Simulation summary

Mg2P3I (C2/c) by r2SCANh => heat of formation -0.7 eV atom⁻¹
Bi2TeSe2 (Pnma) by r2SCAN+rVV10 => net spin moment 0.0 Bohr magnetons per atom